Calculated properties

Task: estimate the rev-vdW-DF2 result for the reaction Ir(acac)(CO)2* + O* → Ir(acac)(CO)* + CO2* on Ir(211) (acac: acetylacetonate) (remark: this method puts whole depositions too far uphill).
Answer: reaction energy (each species adsorbed separately) 0.69 eV

Task: estimate the optB88-vdW//rev-vdW-DF2 result for the reaction CH2C(O)CHC(CH)O* + O* → CH2C(O)CHC(C)O* + OH* on Co(0001) (remark: not checked against measurements).
Answer: reaction energy (each species adsorbed separately) 0.41 eV

Q: What does rev-vdW-DF2 give for SiBr3N(CH3)2* dissociation to N(CH3)2* + SiBr3* on NbSi2(10-12)-Si (remark: not checked against measurements)?
A: The reaction energy (each species adsorbed separately) is -1.20 eV.

Task: estimate the r²SCAN+rVV10//rev-vdW-DF2 result for the reaction MoCl* → Mo* + Cl* on Mo(110) precovered with 6.2 I per nm² (1.12 nm² cell) (remark: this method puts whole depositions too far uphill).
Answer: reaction energy (each species adsorbed separately) -0.24 eV

Q: What does RPBE//rev-vdW-DF2 give for the reaction Ru(C6H6)(tmm)* → Ru(CH2C(CH)CH2)(C6H6)* + H* on Ru(0001) (tmm: trimethylenemethane) (remark: this method puts whole depositions too far uphill)?
A: The reaction energy (each species adsorbed separately) is -2.11 eV.

Q: What does RPBE//rev-vdW-DF2 give for the decomposition N(CH3)2* → CH3NCH2* + H* over Si-terminated PtSi(011), indexed with b < a < c (remark: not checked against measurements)?
A: The reaction energy (each species adsorbed separately) is 0.00 eV.

Q: What does optB88-vdW//rev-vdW-DF2 give for the reaction Al(iPr-amd)(C2H5)2* → Al(iPr-amd)(C2H5)* + C2H5* on Al/Ni-terminated NiAl(110) (iPr-amd: N,N'-diisopropylacetamidinate) (remark: this method puts whole depositions too far uphill)?
A: The reaction energy (each species adsorbed separately) is -0.30 eV.

Task: estimate the optB88-vdW//rev-vdW-DF2 result for the reaction Mo((CH3)3CNH)((CH3)3CN)(NH2)* + H* → Mo((CH3)3CN)(NH2)* + (CH3)3CNH2* on Mo/N-terminated β-Mo2N(001) (remark: this method puts whole depositions too far uphill; the program warned about an electronic state).
Answer: reaction energy (each species adsorbed separately) 0.11 eV

Task: estimate the rev-vdW-DF2 result for the reaction Ti(NH2)I4* + H* → Ti(NH2)I3* + HI* on N/Ti-terminated TiN(100) (remark: this method puts whole depositions too far uphill).
Answer: reaction energy (each species adsorbed separately) 0.15 eV

Task: estimate the rev-vdW-DF2 result for the dissociation of adsorbed CH3CH into adsorbed CH3 and CH on Si-terminated hexagonal MoSi2(10-11) (remark: not checked against measurements).
Answer: reaction energy (each species adsorbed separately) -0.02 eV

Task: estimate the optB88-vdW//rev-vdW-DF2 result for the reaction BOC(CH3)(CHC(CH3)(O))* → acac* + B* on Rh(111) (acac: acetylacetonate) (remark: not checked against measurements).
Answer: reaction energy (each species adsorbed separately) 1.00 eV

Q: What does r²SCAN+rVV10 give for the reaction SiMe2(C2H4CF3)(NMe2) → SiC6H13NF3* + CH3* (SiMe2(C2H4CF3)(NMe2) = (dimethylamino)dimethyl(3,3,3-trifluoropropyl)silane) on clean W(110) (supercell area of 1.13 nm²) (remark: not checked against measurements)?
A: The reaction energy (from the separated reactants to the adsorbed products, with the surface annealed) is -3.19 eV.

Q: What does rev-vdW-DF2 give for AlBrCl2* dissociation to AlBrCl* + Cl* on the Al3Sc(111) surface exposing both Al and Sc (remark: this method puts whole depositions too far uphill)?
A: The reaction energy (each species adsorbed separately) is -0.12 eV.

Task: estimate the RPBE//rev-vdW-DF2 result for the reaction cyclo[CH(SiH)CHCHCHCH]* → (Cp)* + SiH* on Ni/Si-terminated NiSi(010) (axes b < a < c) (remark: not checked against measurements).
Answer: reaction energy (each species adsorbed separately) -0.33 eV

Task: estimate the optB88-vdW//r²SCAN+rVV10 result for the reaction [C6H6N]* + Mo(PhEt)2 → [C6H6N]Mo(PhEt)* + PhEt (Mo(PhEt)2 = bis(ethylbenzene)molybdenum) at a full inhibitor layer of aniline (bound by aniline + OH* → C6H6N* + H2O; 4.5 per nm²), less one molecule per cell, on a-Al2O3 slab with 7.2 surface OH per nm² (supercell area of 1.11 nm²) (remark: not checked against measurements; one patch of a glass that a learned potential made; the slab has a lower form).
Answer: reaction energy (from the separated reactants to the separated products) 1.05 eV

Task: estimate the RPBE//r²SCAN+rVV10 result for the etch step *Nb + *Br → NbBr(g) (the Nb is an adatom, and takes Br from the terrace) on Br-covered Nb(110) (0.8 Br atoms per nm² on the terrace) (cell area 1.23 nm²) (remark: not checked against measurements; the open-shell product is less sure).
Answer: reaction energy (to the separated products) 4.92 eV

Q: What does rev-vdW-DF2 give for cyclo[C(CH2CH3)(SiI2)CHCHCHCH]* → EtCp* + SiI2* on Si-terminated CoSi2(111) (remark: not checked against measurements)?
A: The reaction energy (each species adsorbed separately) is -0.34 eV.

Q: What does optB88-vdW//rev-vdW-DF2 give for the reaction CH3CH2CHC* → CH3CHCHC* + H* on Si-terminated Mo3Si(110) (remark: not checked against measurements)?
A: The reaction energy (each species adsorbed separately) is 0.33 eV.

Task: estimate the HSE06-D3(BJ)//r²SCAN+rVV10 result for the etch step (*N)3Si(NH2) + HF(g) → (*N)2SiF(NH2) + *NH (HF breaking the Si-N back bond) on amorphous Si3N4 with NH2 and NH surface densities of 4.3 and 4.3 nm⁻² (at the silicon atom originally bound to nitrogen at 1.72, 1.75, 1.77 and 1.77 Å, with the 1.77 Å bond being cleaved, 1.16 nm² slab model) (remark: not checked against measurements; its edge-sharing tetrahedra may be unusually reactive; one patch of a glass that a learned potential made; one site of one small amorphous model; the surface is metastable, as it has a lower form).
Answer: reaction energy (from the separated reactants to the product) -1.05 eV

Task: estimate the optB88-vdW//r²SCAN+rVV10 result for the reaction O-H* + SiH3Cl → O-SiH2Cl* + H2 on a-SiO2 slab with 4.1 surface OH per nm² (supercell area of 1.45 nm²) (remark: not checked against measurements; one patch of a glass that a learned potential made; the slab has a lower form).
Answer: reaction energy (from the separated reactants to the adsorbed products) -1.02 eV, reaction energy (from the separated reactants to the separated products) -0.95 eV, reaction energy (from the separated reactants to the separated products, with the surface annealed) -1.17 eV and desorption energy of the gaseous product 0.07 eV

Task: estimate the rev-vdW-DF2 result for the dissociation of star-shaped C4* into CCC* and C* on Si-terminated TaSi2(10-12) (star-C4: three bare carbon atoms around a fourth) (remark: not checked against measurements; the surface itself rearranges).
Answer: reaction energy (each species adsorbed separately) 0.28 eV

Task: estimate the HSE06-D3(BJ)//r²SCAN+rVV10 result for the reaction Hf(NMe2)4 → HfC8H24N4(H)* (in which the surface's O-H bond parts, with what it took from the surface in brackets; Hf(NMe2)4 = tetrakis(dimethylamido)hafnium) at a full inhibitor layer of trimethoxy(phenyl)silane (bound by SiPh(OMe)3 + H* → SiC8H11O2* + CH4O; 2.5 per nm²), less one molecule per cell, on a-HfO2 slab with 6.7 surface OH per nm² (supercell area of 1.19 nm²) (remark: not checked against measurements; a product has no bond to the surface, and might desorb; one patch of a glass that a learned potential made; the reference layer relaxed to a lower form).
Answer: reaction energy (from the separated reactants to the adsorbed products) -0.47 eV

Q: What does rev-vdW-DF2 give for CH3C(CH3)OH(ads) → CH3C(CH3)O(ads) + H(ads) on the Ni(111) surface (remark: not checked against measurements)?
A: The reaction energy (each species adsorbed separately) is -0.54 eV.

Q: What does rev-vdW-DF2 give for dissociation of adsorbed SiCl3F into adsorbed SiCl3 and an adsorbed F atom on Ni-terminated δ-Ni2Si(100) (axes b < a < c) (remark: not checked against measurements)?
A: The reaction energy (each species adsorbed separately) is -0.26 eV.